Fe3NiP2 (No. 26) by DFT (r2SCAN) => nearest neighbours (Fe–P) 2.14 Å, nearest neighbours (Ni–P) 2.30 Å
Sr4AsCl5 (No. 12) by r2SCAN+rVV10 => nearest neighbours (Sr–Cl) 2.88 Å, nearest neighbours (Sr–As) 3.06 Å
Ra2GdOsO6 (No. 225) by DFT (r2SCAN) => nearest neighbours (Os–O) 1.98 Å, nearest neighbours (Gd–O) 2.28 Å, nearest neighbours (Ra–O) 3.01 Å
Rb6MnS4 (No. 186) by r2SCAN+rVV10 => nearest neighbours (Mn–S) 2.46 Å, nearest neighbours (Rb–S) 3.25 Å
Nb2Si2O8(SO4) (No. 9) by DFT (r2SCAN) => nearest neighbours (S–O) 1.45 Å, nearest neighbours (Si–O) 1.61 Å, nearest neighbours (Nb–O) 1.86 Å
WFeNiIr (No. 119) by DFT (r2SCAN) => nearest neighbours (Ni–Ir) 2.63 Å, nearest neighbours (W–Fe) 2.63 Å
Ti3Nb3Sn2 (No. 155) by DFT (r2SCAN) => nearest neighbours (Ti–Nb) 2.63 Å, nearest neighbours (Ti–Sn) 2.92 Å
CaY2SnO6 (No. 146) by DFT (r2SCAN) => nearest neighbours (Sn–O) 2.07 Å, nearest neighbours (Y–O) 2.21 Å, nearest neighbours (Ca–O) 2.26 Å
Pt8Cu2Au (No. 12) by DFT (r2SCAN) => nearest neighbours (Pt–Cu) 2.66 Å, nearest neighbours (Pt–Pt) 2.70 Å, nearest neighbours (Pt–Au) 2.79 Å
Pd2CuIn (No. 123) by DFT (r2SCAN) => nearest neighbours (Pd–Cu) 2.75 Å, nearest neighbours (Pd–In) 2.75 Å
MoCrAs2 (No. 26) by DFT (r2SCAN) => nearest neighbours (Cr–As) 2.45 Å, nearest neighbours (Mo–As) 2.54 Å
K3TlSc2O6 (No. 12) by DFT (r2SCAN) => nearest neighbours (Sc–O) 2.16 Å, nearest neighbours (Tl–O) 2.31 Å, nearest neighbours (K–O) 2.63 Å
CaLaPt4In2 (No. 187) by DFT (r2SCAN) => nearest neighbours (Pt–In) 2.74 Å, nearest neighbours (Ca–Pt) 3.05 Å, nearest neighbours (La–Pt) 3.09 Å
TlMnTiS3 (No. 63) by DFT (r2SCAN) => nearest neighbours (Mn–S) 2.31 Å, nearest neighbours (Ti–S) 2.51 Å, nearest neighbours (Tl–S) 3.16 Å
IrPd3As8 (No. 148) by DFT (r2SCAN) => nearest neighbours (As–As) 2.41 Å, nearest neighbours (Ir–As) 2.47 Å, nearest neighbours (Pd–As) 2.50 Å
PbMgHg2F8 (No. 10) by DFT (r2SCAN) => nearest neighbours (Mg–F) 2.01 Å, nearest neighbours (Hg–F) 2.29 Å, nearest neighbours (Pb–F) 2.46 Å